DFT results

optB86b-vdW on r²SCAN geometries gives K on Os's site in OsAl [Pm-3m] (rich limits set by the pure elements or spontaneous vacancies, ignoring other compounds) (remark: not checked against measurements) a solution energy of K under Os-rich conditions, relative to bulk K of 5.03 eV and a solution energy of K under Al-rich conditions, relative to bulk K of 4.29 eV. PBEsol on r²SCAN geometries predicts that amorphous Si$_4$O$_5$N$_2$ with one added Rh atom (charge 0 e, most stable site in each amorphous cell, cell-averaged) (remark: not checked against measurements; a learned potential made the glass) has a solution energy referenced to bulk Rh of 2.43 eV and an incorporation energy relative to an isolated Rh atom of -4.25 eV.